Calculated properties

hexagonal intermetallic LiAuSn(11-20) surface (space group P63/mmc), 7.1 Å thick by DFT-PBE → density of states within about 0.2 eV of the Fermi level 0.453 states/eV per atom
tetragonal TiMoC (titanium molybdenum carbide) (space group I-4m2), (100) face, 6.3 Å thick by DFT (LDA) → density of states within about 0.2 eV of the Fermi level 0.791 states/eV per atom
orthorhombic Nb2CTe(100) surface (space group Imm2), 6.4 Å thick by DFT-PBE → density of states within about 0.2 eV of the Fermi level 0.540 states/eV per atom
orthorhombic TiVGe2 (titanium vanadium germanide) (space group Imm2) by DFT-PBE → density of states within about 0.2 eV of the Fermi level 0.679 states/eV per atom, mean Fermi velocity 3.590 10⁵ m/s
tetragonal intermetallic Ag2NiSn(100) surface (space group P4/nmm), 4.2 Å thick by DFT-PBEsol → density of states within about 0.2 eV of the Fermi level 0.580 states/eV per atom
orthorhombic intermetallic NiCu2(100) surface (space group Immm), 6.2 Å thick by DFT-PBEsol (remark: doubtful) → density of states within about 0.2 eV of the Fermi level 0.692 states/eV per atom
δ-TiH2 by DFT (r2SCAN) → density of states within about 0.2 eV of the Fermi level 0.542 states/eV per atom, mean Fermi velocity 1.999 10⁵ m/s
zincblende FeN(110) surface (space group F-43m), 9.0 Å thick by WC → density of states within about 0.2 eV of the Fermi level 0.646 states/eV per atom
orthorhombic intermetallic MnFe2Co2(010) surface (space group Imm2), 6.9 Å thick by DFT-PBEsol (remark: doubtful) → density of states within about 0.2 eV of the Fermi level 1.501 states/eV per atom, spin polarisation near the Fermi level -24.53 %, largest spin moment on one atom 2.777 μB
TiIrSi2 (titanium iridium silicide), (100)-oriented film, approximately 8 Å thick, indexed in the ordered unit cell, with Co on the outermost Ir sites by DFT-PBEsol → density of states within about 0.2 eV of the Fermi level 0.653 states/eV per atom
FeB-type TiSi (space group Pnma), (100) surface, 12.9 Å film by BLYP → density of states within about 0.2 eV of the Fermi level 0.587 states/eV per atom
rhombohedral ZrNbBSi(11-20) surface (space group R3m), 5.1 Å thick by DFT-PBE → density of states within about 0.2 eV of the Fermi level 0.690 states/eV per atom
cubic intermetallic PdFe3(110) surface (space group Fm-3m), 8.3 Å thick by DFT-PBE → density of states within about 0.2 eV of the Fermi level 0.895 states/eV per atom, spin polarisation near the Fermi level -65.91 %, largest spin moment on one atom 2.998 μB
NaCl-type LuBi(001) surface, 15.3 Å thick by DFT-PBEsol → density of states within about 0.2 eV of the Fermi level 0.152 states/eV per atom
B20 NiSi (space group P213), (001) surface, 8.9 Å film by DFT-PBE → density of states within about 0.2 eV of the Fermi level 0.332 states/eV per atom
HfNiSi4 (space group R-3m), (11-20) surface, 5.5 Å film by optB88-vdW → density of states within about 0.2 eV of the Fermi level 0.508 states/eV per atom
intermetallic TaAl3, (100)-oriented film, thickness ~8 Å, In replacing the outermost Al atoms by DFT-PBEsol → density of states within about 0.2 eV of the Fermi level 0.609 states/eV per atom
monoclinic NbWSe4 (niobium tungsten selenide) (space group C2/m), atomically thin sheet, 1-layer slab by rev-vdW-DF2 → density of states within about 0.2 eV of the Fermi level 0.594 states/eV per atom
tetragonal CuSnO2 (copper tin oxide) (space group P4mm) by r2SCAN+SOC → density of states within about 0.2 eV of the Fermi level 0.311 states/eV per atom, mean Fermi velocity 4.182 10⁵ m/s
orthorhombic intermetallic Fe2CoNi(100) surface (space group Imm2), 7.4 Å thick by DFT (LDA) → density of states within about 0.2 eV of the Fermi level 1.051 states/eV per atom, spin polarisation near the Fermi level -62.41 %, largest spin moment on one atom 2.851 μB
tetragonal intermetallic RuCuAl2(110) surface (space group P4/mmm), 8.6 Å thick by DFT-PBE → density of states within about 0.2 eV of the Fermi level 0.391 states/eV per atom
tetragonal HfCoNiSi2 (hafnium cobalt nickel silicide) (space group P4/nmm) by DFT-PBEsol → density of states within about 0.2 eV of the Fermi level 0.527 states/eV per atom
intermetallic RhCo, (001)-oriented film, t_film ≈ 8 Å, surface ∥ parent {10-11}_hex, Pt replacing the outermost Co by DFT-PBE → density of states within about 0.2 eV of the Fermi level 1.319 states/eV per atom, spin polarisation near the Fermi level -8.69 %, largest spin moment on one atom 1.875 μB
monoclinic intermetallic Li2Ag5(100) surface (space group C2/m), 14.6 Å thick by DFT-PBE → density of states within about 0.2 eV of the Fermi level 0.279 states/eV per atom